Crystal	Case	Functional	Remark	Lattice thermal conductivity at 300 K (free paths limited by boundaries to 20 nm) [W/(m K)]	Lattice thermal conductivity at 300 K (free paths limited by boundaries to 100 nm) [W/(m K)]	Lattice thermal conductivity at 300 K (free paths limited by boundaries to 1000 nm) [W/(m K)]
4H-SiC	Rh<sub>Si</sub>, 4H polytype, hexagonal (h) Si site, charge +1, no free-carrier scattering, 1e20 defects/cm³, averaged over directions	r2SCAN + T-matrix and Boltzmann transport	this method missed its lab check on dopants that give free carriers; the defect's scattering is probably a little low	25.4	54.1	89.2